- Zr₂Ge₃ in Pmmn, no. 59: DFT (r2SCAN) mean atomic volume 18.6 Å³ per atom